DFT results

VBiO5 [C2/c], +1.5% biaxial strain in the (001) plane, other dimensions held; r²SCAN50+SOC; calculated minimum vertical band gap 5.288 eV
monoclinic ZnSc2SeS3 [Cm]; HISS; calculated minimum vertical band gap 3.590 eV
Ge3SSeTe [Cm]; GGA-PBEsol; calculated minimum vertical band gap 0.332 eV
rhombohedral ordered AlP0.25As0.75 [R3m]; GGA-PBEsol; calculated minimum vertical band gap 1.998 eV
rhombohedral MoSTe [R3m], +2% (0001) biaxial strain; rev-vdW-DF2; calculated minimum vertical band gap 1.241 eV
CsPbCl3 [R-3c]; LDA (VWN); calculated minimum vertical band gap 2.181 eV
PF3 [Ama2]; r²SCAN+D3(BJ); calculated minimum vertical band gap 6.328 eV
monoclinic PbGe3O8 [P2/m]; TPSSh; calculated minimum vertical band gap 1.450 eV